Calculated properties

Task: estimate the r²SCAN+rVV10 result for a metal-ferroelectric-metal stack of (001)-oriented P4mm KNbO3 and Pd(001) electrodes at zero bias (17 cation planes thick, ending in KO, fcc Pd strained to fit the film, abrupt single-domain model, at the interface that the polarization points toward) (remark: not checked against measurements).
Answer: areal density of contacts from the film's O to the electrode's Pd 6.3 per nm², shortest length of contacts from the film's O to the electrode's Pd 2.18 Å, mean length of contacts from the film's O to the electrode's Pd 2.18 Å, areal density of contacts from the film's K to the electrode's Pd 31.7 per nm², shortest length of contacts from the film's K to the electrode's Pd 2.74 Å and mean length of contacts from the film's K to the electrode's Pd 3.47 Å